compound	space group	theory	result
Co-Ga compound CoGa3	Cmcm, orthorhombic	DFT-r2SCAN	principal EFG component Vzz at the Co site 5.71 ×10²¹ V/m²; ηQ(Co) 0.07; absolute value of the nuclear quadrupole coupling constant of cobalt 58.0 MHz; max. NQR freq. (Co) 12.4 MHz
holmium beryllium arsenide (HoBe3As3)	R-3, rhombohedral	DFT-r2SCAN	electron band mass 0.44 m_e